| Crystal | Space group | Functional | Result |
|---|---|---|---|
| BaPt₂Y | P4/mmm, No. 123 | DFT (PBEsol) | C13 51.63 GPa; C33 140.2 GPa; C44 21.86 GPa; Poisson's ratio (Hill) 0.335; polycrystalline longitudinal elastic wave velocity vl 3.245 km/s; aggregate shear-wave velocity VS 1.615 km/s |
| CoFe₅MnNi₅ | P4mm, No. 99 | DFT (PBEsol) | C13 169.1 GPa; C33 355.7 GPa; C44 154.4 GPa; largest atomic spin magnetic moment 2.514 μ_B; Poisson's ratio (Hill) 0.279 |
| Ni2AgSi | P4/mmm | DFT (PBEsol) | C13 140.4 GPa; C33 218.1 GPa; C44 83.95 GPa; Poisson's ratio (Hill) 0.334; polycrystalline longitudinal elastic wave velocity vl 5.507 km/s; aggregate shear-wave velocity VS 2.749 km/s |
| MgCdZnSe3 | P63mc | DFT (PBEsol) | C13 36.65 GPa; C33 92.46 GPa; C44 14.46 GPa; Poisson's ratio (Hill) 0.353; polycrystalline longitudinal elastic wave velocity vl 4.002 km/s; aggregate shear-wave velocity VS 1.909 km/s |